Formula & Symmetry & Case & Method & Density of states N(E) averaged over approximately E$_F$ ± 0.2 eV [states/eV per atom] & Energy difference ΔE with respect to the unstrained lattice [meV/atom] & Average in-plane stress (tensile positive) [GPa] \\
\hline
Nb$_4$Mo$_3$Ru & Pmmm, No. 47 & +2% biaxial strain in the (001) plane & r2SCAN & 0.583 & 13.17 & 6.351 \\